Simulation summary

crystal & symmetry & method & maximum local spin moment [μB] \\
\hline
Sr$_{2}$Mn$_{2}$OTe$_{2}$F$_{2}$ & #139 & r²SCAN & 4.147 \\